Computed values

Calculations on AuAg9InSn (P4mm, #99) with PET-OMAD-S (machine-learned potential) (remark: without LO-TO splitting) yield a top zone-centre optical mode of 162 1/cm.
Calculations on PbPdS2 (Imma, #74) with PET-MAD-S 1.6 (machine-learned potential) (remark: without LO-TO splitting) yield a top zone-centre optical mode of 351 1/cm.
With EAM (force field), we obtain for B11 TiCu (remark: without LO-TO splitting) a top zone-centre optical mode of 267 1/cm.
With MACE-MPA-0 (machine-learned potential), we obtain for TaC (P63/mmc) (remark: without LO-TO splitting) a top zone-centre optical mode of 524 1/cm.